Simulation summary

Crystal, Symmetry, System, Functional, Remark, Electronic density of states near the Fermi level (within about 0.2 eV) [states/eV per atom]
ordered RuGe0.5Si0.5, "Pmn2_1, no. 31", -, PBE, -, 0.754
Sn3C2Ge, I-4m2, +0.75% uniaxial strain along [110], PBEsol, doubtful, 0.103